We ran DFT (PBEsol) on Ir1 Pt2 Rh1 (P3m1) (cell parameters taken from IrRhAl2) and found that its phonon resistivity ρ_ph perpendicular to c at room temperature is 18.78 uOhm cm, its c-axis electron-phonon resistivity at room temperature is 26.95 uOhm cm, its EPC constant λ is 0.656 and its electron mean free path at room temperature is 3.156 nm.
We ran DFT (PBEsol) on Rh1 Ru1 (R-3m) and found that its phonon resistivity ρ_ph perpendicular to c at room temperature is 5.892 uOhm cm, its c-axis electron-phonon resistivity at room temperature is 6.328 uOhm cm, its EPC constant λ is 0.458 and its electron mean free path at room temperature is 7.788 nm.